DFT results

Crystal & Case & Theory & Result \\
\hline
pristine Ru(0001) & reaction Cu(hfac)2 → C10HCuF12O4* + H* (by C-H scission; Cu(hfac)2 = bis(hexafluoroacetylacetonato)copper), slab cell with a surface area of 1.57 nm² & r²SCAN+rVV10 & d_TS(C–H) of the bond cleaved in the reaction 1.28 angstrom; lower bound on the imaginary frequency of the transition state 440 cm⁻¹; ZPE correction to the transition-state energy, relative to the separated reactants -0.31 eV \\
pristine Cu(111) & reaction Ru(acac)2(CO)2 → C12H13O6Ru* + H* (by C-H scission; Ru(acac)2(CO)2 = bis(acetylacetonato)dicarbonylruthenium), slab cell with a surface area of 1.48 nm² & r²SCAN+rVV10 & d_TS(C–H) of the bond cleaved in the reaction 1.52 angstrom; lower bound on the imaginary frequency of the transition state 1102 cm⁻¹ \\